DFT results

At the HSE12s level, FePd2Au in P4/mmm shows a density of states within about 0.2 eV of the Fermi level of 0.252 states/eV per atom, a spin polarisation near the Fermi level of -14.22 % and a largest spin moment on one atom of 3.573 μB.
At the r2SCAN level, GeNi5(100) in C2/m (3.7-Å-thick slab) shows a mean distance to the nearest neighbour of 2.337 Å, a distance between the film's outermost nuclei of 2.282 Å and a shortest distance between two atoms of 2.282 Å.
At the r2SCAN level, a Bi substitutional on Te (BiTe) (next to 4 Pb and 2 Sn) in Pb3Se2SnTe2 in P1 (1-in-8 replacement) (remark: doubtful: it includes the strain energy of another functional's geometry) shows a substitution energy of 1.53 eV.
At the WC level, BiHoPd(110) in F-43m (4.7-Å-thick slab) (remark: doubtful: the run may have ended in a false, metastable or unconverged electronic or spin state) shows a density of states within about 0.2 eV of the Fermi level of 0.139 states/eV per atom, a spin polarisation near the Fermi level of 27.65 % and a largest spin moment on one atom of 4.071 μB.
According to optB88-vdW, Al4Ga2N5P in C2 (remark: doubtful: it includes the strain energy of another functional's geometry) has a formation energy of -0.77 eV per atom.
At the r2SCAN level, AuMn4N2Ni in P-6m2 (remark: doubtful) shows a formation energy of -0.29 eV per atom.
At the PBEsol level, a (010) film of Ti4Fe2As3 (about 11 Å thick ({10-10} on the underlying hexagonal axes), with Hf for the outermost Ti) shows a work function of 3.89 eV.
At the r2SCAN level, an In substitutional on Ge (InGe) (6-fold site) in Ge7Ta10 in P-31m (1-in-14 replacement) shows a lattice constant a of 7.770 Å, a lattice constant c of 5.438 Å, a mean distance from the doped site to its 6 nearest neighbours of 2.662 Å and a change in volume per atom of 1.402 %.